DFT results

crystal & symmetry & theory & remark & result \\
\hline
MgNi2O3(O2) & Cmcm, orthorhombic & r2SCAN & - & equilibrium crystal shape (ECS) elongation 1.35; flatness of the equilibrium crystal shape 1.47; dominant facet family's share of the equilibrium crystal shape (ECS) area 37 %; weighted surface energy of the Wulff shape 0.57 J m-2; E_f of a 5 nm nanoparticle -1.145 eV atom⁻¹ \\
TiVC2 & Fd-3m, cubic & r2SCAN & - & equilibrium crystal shape (ECS) elongation 1; flatness of the equilibrium crystal shape 1; dominant facet family's share of the equilibrium crystal shape (ECS) area 100 %; weighted surface energy of the Wulff shape 1.53 J m-2; E_f of a 5 nm nanoparticle -0.634 eV atom⁻¹ \\
Ba3SiO5 & I4/mcm & r2SCAN+rVV10 & - & equilibrium crystal shape (ECS) elongation 1.08; flatness of the equilibrium crystal shape 1; dominant facet family's share of the equilibrium crystal shape (ECS) area 49 %; weighted surface energy of the Wulff shape 0.97 J m-2; E_f of a 5 nm nanoparticle -3.101 eV atom⁻¹; Wulff shape sphericity Ψ 0.93 \\
TaW & Cmmm, orthorhombic & r2SCAN+rVV10 & - & equilibrium crystal shape (ECS) elongation 1.02; flatness of the equilibrium crystal shape 1.02; weighted surface energy of the Wulff shape 3.47 J m-2; E_f of a 5 nm nanoparticle 0.395 eV atom⁻¹; Wulff shape sphericity Ψ 0.95 \\
CsBa6HfRu4O18 & R3m, rhombohedral & r2SCAN+rVV10 & - & equilibrium crystal shape (ECS) elongation 1; dominant facet family's share of the equilibrium crystal shape (ECS) area 58 %; area fraction of {0001} facets in the Wulff shape 58 % \\
AlV2O4 & Fd-3m, cubic & r2SCAN & - & equilibrium crystal shape (ECS) elongation 1.02; flatness of the equilibrium crystal shape 1; weighted surface energy of the Wulff shape 1.96 J m-2; E_f of a 5 nm nanoparticle -2.676 eV atom⁻¹; Wulff shape sphericity Ψ 0.96 \\
Zr4BN2 & Cmcm, orthorhombic & r2SCAN & - & equilibrium crystal shape (ECS) elongation 1.05; flatness of the equilibrium crystal shape 1.03; dominant facet family's share of the equilibrium crystal shape (ECS) area 38 %; weighted surface energy of the Wulff shape 2.02 J m-2; E_f of a 5 nm nanoparticle -1.108 eV atom⁻¹; Wulff shape sphericity Ψ 0.92 \\
Sc6Ta3C8Br & P-31m, trigonal & r2SCAN & - & equilibrium crystal shape (ECS) elongation 1.07; flatness of the equilibrium crystal shape 1; dominant facet family's share of the equilibrium crystal shape (ECS) area 82 %; weighted surface energy of the Wulff shape 1.13 J m-2; E_f of a 5 nm nanoparticle -0.632 eV atom⁻¹; Wulff shape sphericity Ψ 0.83 \\
Hf9Hg5C8 & P-3m1, trigonal & r2SCAN & - & equilibrium crystal shape (ECS) elongation 1; flatness of the equilibrium crystal shape 6.66; dominant facet family's share of the equilibrium crystal shape (ECS) area 78 %; weighted surface energy of the Wulff shape 0.70 J m-2; E_f of a 5 nm nanoparticle -0.652 eV atom⁻¹; Wulff shape sphericity Ψ 0.53 \\
Sc4ZrN5 & Immm, orthorhombic & r2SCAN+rVV10 & - & equilibrium crystal shape (ECS) elongation 1; flatness of the equilibrium crystal shape 1; dominant facet family's share of the equilibrium crystal shape (ECS) area 67 %; weighted surface energy of the Wulff shape 1.67 J m-2; E_f of a 5 nm nanoparticle -2.069 eV atom⁻¹; Wulff shape sphericity Ψ 0.81 \\
Ba2MgTeO6 & P-3m1, trigonal & r2SCAN & - & equilibrium crystal shape (ECS) elongation 1.08; flatness of the equilibrium crystal shape 1; dominant facet family's share of the equilibrium crystal shape (ECS) area 39 %; weighted surface energy of the Wulff shape 1.11 J m-2; E_f of a 5 nm nanoparticle -2.390 eV atom⁻¹; Wulff shape sphericity Ψ 0.94 \\
LiMgSn2Ta3WO16 & Cmm2 & r2SCAN & - & equilibrium crystal shape (ECS) elongation 1.08; dominant facet family's share of the equilibrium crystal shape (ECS) area 65 %; E_f of a 5 nm nanoparticle -2.563 eV atom⁻¹ \\
Ge17Se2 & P21/m, monoclinic & r2SCAN+rVV10 & - & equilibrium crystal shape (ECS) elongation 1.04; flatness of the equilibrium crystal shape 4.38; dominant facet family's share of the equilibrium crystal shape (ECS) area 69 %; weighted surface energy of the Wulff shape 0.47 J m-2; E_f of a 5 nm nanoparticle 0.102 eV atom⁻¹; Wulff shape sphericity Ψ 0.64 \\
CsMgH3 & Pmmn & r2SCAN+rVV10 & - & equilibrium crystal shape (ECS) elongation 1.07; flatness of the equilibrium crystal shape 1.08; dominant facet family's share of the equilibrium crystal shape (ECS) area 21 %; weighted surface energy of the Wulff shape 0.40 J m-2; E_f of a 5 nm nanoparticle -0.310 eV atom⁻¹; Wulff shape sphericity Ψ 0.94 \\
Na3Ga3SiSe8 & P422 & r2SCAN+rVV10 & with most of the surface rearranged & equilibrium crystal shape (ECS) elongation 2.55; flatness of the equilibrium crystal shape 1; dominant facet family's share of the equilibrium crystal shape (ECS) area 38 %; weighted surface energy of the Wulff shape 0.36 J m-2; E_f of a 5 nm nanoparticle -0.838 eV atom⁻¹; Wulff shape sphericity Ψ 0.85 \\
sillenite Bi12ZnO20 & - & r2SCAN & with most of the surface rearranged & equilibrium crystal shape (ECS) elongation 1; flatness of the equilibrium crystal shape 1; weighted surface energy of the Wulff shape 0.34 J m-2; E_f of a 5 nm nanoparticle -1.178 eV atom⁻¹; Wulff shape sphericity Ψ 0.97 \\
SnV16S24 & P-1 & r2SCAN & - & equilibrium crystal shape (ECS) elongation 1.56; flatness of the equilibrium crystal shape 3.68; dominant facet family's share of the equilibrium crystal shape (ECS) area 68 %; weighted surface energy of the Wulff shape 0.27 J m-2; E_f of a 5 nm nanoparticle -1.147 eV atom⁻¹; Wulff shape sphericity Ψ 0.61 \\
SrGa4O7 & C2/c, monoclinic & r2SCAN & - & equilibrium crystal shape (ECS) elongation 1.13; flatness of the equilibrium crystal shape 1.08; dominant facet family's share of the equilibrium crystal shape (ECS) area 28 %; weighted surface energy of the Wulff shape 1.12 J m-2; E_f of a 5 nm nanoparticle -2.176 eV atom⁻¹; Wulff shape sphericity Ψ 0.94 \\
Hf4Nb8TlSi12Sb8Te4 & I4/mmm, tetragonal & r2SCAN+rVV10 & - & equilibrium crystal shape (ECS) elongation 1; dominant facet family's share of the equilibrium crystal shape (ECS) area 78 %; weighted surface energy of the Wulff shape 0.57 J m-2 \\
La2ThScNi4 & Pm & r2SCAN & - & equilibrium crystal shape (ECS) elongation 1.16; flatness of the equilibrium crystal shape 1.06; dominant facet family's share of the equilibrium crystal shape (ECS) area 27 %; weighted surface energy of the Wulff shape 1.06 J m-2; E_f of a 5 nm nanoparticle -0.176 eV atom⁻¹; Wulff shape sphericity Ψ 0.91 \\
GdCuO3 & R-3c, rhombohedral & r2SCAN+U & - & equilibrium crystal shape (ECS) elongation 1; flatness of the equilibrium crystal shape 1.07; dominant facet family's share of the equilibrium crystal shape (ECS) area 48 %; weighted surface energy of the Wulff shape 1.26 J m-2; E_f of a 5 nm nanoparticle -2.093 eV atom⁻¹; Wulff shape sphericity Ψ 0.93 \\
Li4CaW3O12 & P2/c & r2SCAN & - & equilibrium crystal shape (ECS) elongation 1.05; flatness of the equilibrium crystal shape 1.26; dominant facet family's share of the equilibrium crystal shape (ECS) area 35 %; weighted surface energy of the Wulff shape 0.52 J m-2; E_f of a 5 nm nanoparticle -2.496 eV atom⁻¹; Wulff shape sphericity Ψ 0.88 \\
SrNiO3 & P6322 & r2SCAN+U & - & equilibrium crystal shape (ECS) elongation 1.75; flatness of the equilibrium crystal shape 1; dominant facet family's share of the equilibrium crystal shape (ECS) area 61 %; weighted surface energy of the Wulff shape 1.08 J m-2; E_f of a 5 nm nanoparticle -1.676 eV atom⁻¹; Wulff shape sphericity Ψ 0.90 \\
BiIn2Te4 & I4/m & r2SCAN+rVV10 & with most of the surface rearranged & equilibrium crystal shape (ECS) elongation 1.26; flatness of the equilibrium crystal shape 1; weighted surface energy of the Wulff shape 0.34 J m-2; E_f of a 5 nm nanoparticle -0.200 eV atom⁻¹; Wulff shape sphericity Ψ 0.94 \\
BaGdO2 & R-3m, rhombohedral & r2SCAN & with most of the surface rearranged & equilibrium crystal shape (ECS) elongation 1.11; flatness of the equilibrium crystal shape 1; dominant facet family's share of the equilibrium crystal shape (ECS) area 50 %; weighted surface energy of the Wulff shape 0.56 J m-2; E_f of a 5 nm nanoparticle -2.876 eV atom⁻¹; Wulff shape sphericity Ψ 0.95 \\
CsLi2Bi & P63/mmc, hexagonal & r2SCAN+rVV10 & - & equilibrium crystal shape (ECS) elongation 1; flatness of the equilibrium crystal shape 1.22; weighted surface energy of the Wulff shape 0.36 J m-2; E_f of a 5 nm nanoparticle -0.515 eV atom⁻¹; Wulff shape sphericity Ψ 0.93 \\
Hf8HgZn2C6Bi & Pmm2, orthorhombic & r2SCAN & with most of the surface rearranged & equilibrium crystal shape (ECS) elongation 1.06; flatness of the equilibrium crystal shape 5.85; dominant facet family's share of the equilibrium crystal shape (ECS) area 76 %; weighted surface energy of the Wulff shape 0.67 J m-2; E_f of a 5 nm nanoparticle -0.655 eV atom⁻¹; Wulff shape sphericity Ψ 0.56 \\
Hf2Te & C2/m, monoclinic & r2SCAN & - & equilibrium crystal shape (ECS) elongation 1.55; flatness of the equilibrium crystal shape 1.38; dominant facet family's share of the equilibrium crystal shape (ECS) area 42 %; weighted surface energy of the Wulff shape 0.90 J m-2; E_f of a 5 nm nanoparticle -0.371 eV atom⁻¹; Wulff shape sphericity Ψ 0.84 \\
ordered Cs0.5Li0.5BC7 & Pmm2, orthorhombic & r2SCAN & - & equilibrium crystal shape (ECS) elongation 1.07; dominant facet family's share of the equilibrium crystal shape (ECS) area 78 %; weighted surface energy of the Wulff shape 0.73 J m-2 \\
Na4Mg2Sn6B9N9Se16 & P3m1 & r2SCAN+rVV10 & - & equilibrium crystal shape (ECS) elongation 1; dominant facet family's share of the equilibrium crystal shape (ECS) area 80 % \\
NiIr11PtCdSn12Bi2 & R3m, rhombohedral & r2SCAN & - & equilibrium crystal shape (ECS) elongation 1; flatness of the equilibrium crystal shape 2.12; dominant facet family's share of the equilibrium crystal shape (ECS) area 52 %; weighted surface energy of the Wulff shape 0.83 J m-2; E_f of a 5 nm nanoparticle -0.067 eV atom⁻¹; Wulff shape sphericity Ψ 0.79 \\
Ta4N5 & I4/m & r2SCAN & - & equilibrium crystal shape (ECS) elongation 1; flatness of the equilibrium crystal shape 1.02; dominant facet family's share of the equilibrium crystal shape (ECS) area 60 %; weighted surface energy of the Wulff shape 1.60 J m-2; E_f of a 5 nm nanoparticle -1.108 eV atom⁻¹; Wulff shape sphericity Ψ 0.83 \\